Simulation summary

Compound	Space group	Method	dNN(Mo–Mo) [angstrom]	Ta–Mo nearest-neighbor distance [angstrom]
Mo₆Ta	I4/mmm	DFT (r2SCAN)	2.71	2.78